1. wurtzite AlP: DFT-LDA theoretical band gap 1.8 eV; vs observed: AlP (F-43m): band gap 2.45 eV (300 K, indirect)
2. monoclinic Se5 Sn1 Te3 W3 [Pm, no. 6]: DFT-LDA density of states within about 0.4 eV of the Fermi level 0.280 states/eV per atom